According to LDA, ordered AlP0.8As0.2 [I-4] has a reciprocal of the direction-averaged inverse hole effective mass of 0.309 m₀. At the PBE level, Sn3PbF8 [Pm-3m] shows a reciprocal of the direction-averaged inverse hole effective mass of 2.968 m₀. According to LDA, an ultrathin sheet of MoSTe [R3m] (1 ML) has a reciprocal of the direction-averaged inverse hole effective mass of 2.942 m₀. According to GLLB-SC, ScAsSe2Te [R3m] has a reciprocal of the direction-averaged inverse hole effective mass of 0.173 m₀. According to PBEsol, ordered Hf0.5Zr0.5GeO4 [Pm] (remark: doubtful) has a reciprocal of the direction-averaged inverse hole effective mass of 3.008 m₀. According to PBE, InScAlGaO6 [R3] has a reciprocal of the direction-averaged inverse hole effective mass of 1.686 m₀ and an energy relative to the composition-weighted average of InAlGa2O6 and InSc2AlO6 in their R3 forms of -1.914 meV atom⁻¹. According to PBE, Cd3SSeTe [Imm2] has a reciprocal of the direction-averaged inverse hole effective mass of 0.151 m₀. According to LDA, ordered Hg0.5Mg0.5S [P3m1] has a reciprocal of the direction-averaged inverse hole effective mass of 0.240 m₀.